First-principles data

r2SCAN+U run on NaUF5 (P21/c) finished: site moments (U) = 1.63 μB
r2SCAN+rVV10 run on Rb₂CaH₂Cl₂ (I4/mmm) finished: volume = 24.9 Å³/atom
r²SCAN run on Ti₂Fe₃Ga (P6₃/mmc) finished: net magnetic moment = 0.62 μB/atom
r²SCAN run on Ba₃Cu₄As₄ (C2/m) finished: states at the Fermi level per eV per atom of its element (Ba 5d) = 0.26, states at the Fermi level per eV per atom of its element (Cu 3d) = 0.062, states at the Fermi level per eV per atom of its element (As 4s) = 0.007, states at the Fermi level per eV per atom of its element (As 4p) = 0.11